* a-InGaZnO$_4$ (low density, 5.24 g/cc), O atom (of a hydroxyl; neighbours Zn at 2.03 Å (which has 5 O), In at 2.14 Å (3 O); H at 0.977 Å; 0.98 Å from the defect) at interstitial H (charge -1; as a hydroxyl; nearest metals Zn at 2.5 Å, Ga at 2.5 Å, In at 2.6 Å, In at 2.7 Å and Zn at 3.0 Å): r²SCAN ΔSCF (remark: a learned potential made the glass; metals trap two of the electrons, and in HSE06 such forms are almost never as stable as charge +1; includes a lasting rearrangement of the glass; without the cell's charged background, about 0.2 eV higher per unit of positive charge) XPS chemical shift ΔE$_b$ of the O 1s level relative to its mean in the defect-free film 0.78 eV
* amorphous SiO2 with 4.1 OH per nm², O atom (in a molecule with no bond to the surface; bonded to H and P; donating an H bond to O) of intact adsorbed BuPO3H2, coverage 0.69 per nm²: r²SCAN ΔSCF on r²SCAN+rVV10 geometries (remark: not checked against measurements; one small patch, and a learned potential made the glass; the surface is metastable, as it has a lower form) core-level O 1s binding-energy shift (relative to O bonded to H and P in gaseous BuPO3H2) -0.66 eV, initial-state part of the O 1s shift (relative to O bonded to H and P in gaseous BuPO3H2) 0.30 eV, final-state (screening) part of the O 1s shift (relative to O bonded to H and P in gaseous BuPO3H2) -0.96 eV